DFT results

When CsAgHfF6 [P312] (+4.5% shear strain between [1-100] and [11-20]) is calculated with PET-OMat-S (machine-learned potential) (remark: without LO-TO splitting), the highest-frequency Γ mode without LO–TO splitting is 559 cm⁻¹. When Br₂ILa [R3̄m, no. 166] is calculated with vdW-DF-cx (remark: without LO-TO splitting), the highest-frequency Γ mode without LO–TO splitting is 177 cm⁻¹.